When Tc on Sn's site in rutile SnO2 (space group P42/mnm) (charge +1, spin 1, about C2h symmetry, nucleus: Tc with 6 O at 1.94 to 1.99 Å, part of the defect and with the most spin) is calculated with DD-PBE0 on HSE06 geometries (remark: transition-metal guests' couplings missed their lab check; the orbital term is left out, and may be large), the isotropic ⁹⁹Tc hyperfine coupling a is -317 MHz and the axial ⁹⁹Tc hyperfine coupling b (A∥ = a + 2b) is 60.4 MHz. When the point defect Tc(Si) in quartz (SiO2) (space group P3_221) (charge -1, spin 2, about C2 symmetry, nucleus: Tc with 4 O at 1.93 to 1.97 Å, part of the defect and with the most spin) is calculated with r2SCAN on HSE06 geometries (remark: transition-metal guests' couplings missed their lab check; the orbital term is left out, and may be large), the isotropic ⁹⁹Tc hyperfine coupling a is -80.0 MHz and the axial ⁹⁹Tc hyperfine coupling b (A∥ = a + 2b) is 9.03 MHz. When Tc on Ti's site in rutile TiO2 (space group P42/mnm) (charge 0, spin 3/2, about D2h symmetry, nucleus: Tc with 6 O at 1.99 to 2.00 Å, part of the defect and with the most spin) is calculated with PBEsol on HSE06 geometries (remark: transition-metal guests' couplings missed their lab check; the orbital term is left out, and may be large), the isotropic ⁹⁹Tc hyperfine coupling a is -203 MHz and the axial ⁹⁹Tc hyperfine coupling b (A∥ = a + 2b) is 4.09 MHz. We ran HSE06 on the point defect Tc(Al) in corundum (Al2O3) (charge 0, spin 1, about C1 symmetry, nucleus: Tc with 6 O at 2.00 to 2.06 Å, part of the defect and with the most spin) (remark: transition-metal guests' couplings missed their lab check; the orbital term is left out, and may be large) and found that its isotropic ⁹⁹Tc hyperfine coupling a is -349 MHz and its axial ⁹⁹Tc hyperfine coupling b (A∥ = a + 2b) is 73.6 MHz. We ran DD-PBE0 on HSE06 geometries on the point defect Tc(Al) in wurtzite AlN (space group P6_3mc) (charge -1, spin 5/2, about C3v symmetry, nucleus: Tc with 4 N at 2.14 to 2.15 Å, part of the defect and with the most spin) (remark: transition-metal guests' couplings missed their lab check; the orbital term is left out, and may be large) and found that its isotropic ⁹⁹Tc hyperfine coupling a is -259 MHz and its axial ⁹⁹Tc hyperfine coupling b (A∥ = a + 2b) is 0.36 MHz. When technetium at the hafnium position in monoclinic hafnium oxide (space group No. 14) (charge -1, spin 1, about C1 symmetry, nucleus: Tc with 6 O at 2.00 to 2.23 Å, part of the defect and with the most spin) is calculated with DD-PBE0 on HSE06 geometries (remark: transition-metal guests' couplings missed their lab check; the orbital term is left out, and may be large), the isotropic ⁹⁹Tc hyperfine coupling a is -356 MHz and the axial ⁹⁹Tc hyperfine coupling b (A∥ = a + 2b) is 76.7 MHz.